Calculated properties

[binary-encounter-Bethe (BEB) theory on G0W0 levels//ωB97X-D3(BJ)] gaseous MoF2Cl3, name: trichlorodifluoromolybdenum (remark: not checked against measurements): peak total electron-impact ionization cross section = 16.5 Å², electron energy at the peak of the ionization cross section = 80 eV
[binary-encounter-Bethe (BEB) theory on G0W0 levels//ωB97X-D3(BJ)] gaseous HfCpH2, name: (cyclopentadienyl)dihydridohafnium (remark: not checked against measurements): peak total electron-impact ionization cross section = 18.1 Å², electron energy at the peak of the ionization cross section = 66 eV
[binary-encounter-Bethe (BEB) theory on G0W0 levels//ωB97X-D3(BJ)] gaseous InMe2(NH3), name: amminedimethylindium (remark: this method missed its lab check): peak total electron-impact ionization cross section = 15.6 Å²
[binary-encounter-Bethe (BEB) theory on G0W0 levels//ωB97X-D3(BJ)] gaseous AlHFCl, name: chlorofluorohydridoaluminium (remark: this method missed its lab check): peak total electron-impact ionization cross section = 7.25 Å²
[binary-encounter-Bethe (BEB) theory on G0W0 levels//ωB97X-D3(BJ)] gaseous AlH3(AsH3), name: (arsine)trihydridoaluminium (remark: this method missed its lab check): peak total electron-impact ionization cross section = 10.1 Å²
[binary-encounter-Bethe (BEB) theory on G0W0 levels//ωB97X-D3(BJ)] gaseous Pd(acac)2, name: bis(acetylacetonato)palladium (remark: not checked against measurements): peak total electron-impact ionization cross section = 38.8 Å², electron energy at the peak of the ionization cross section = 80 eV
[binary-encounter-Bethe (BEB) theory on G0W0 levels//ωB97X-D3(BJ)] gaseous Sb(vinyl)3, name: trivinylantimony (remark: this method missed its lab check): peak total electron-impact ionization cross section = 20.9 Å²
[binary-encounter-Bethe (BEB) theory on G0W0 levels//ωB97X-D3(BJ)] gaseous MoMe5, name: pentamethylmolybdenum (remark: not checked against measurements): peak total electron-impact ionization cross section = 24.0 Å², electron energy at the peak of the ionization cross section = 68 eV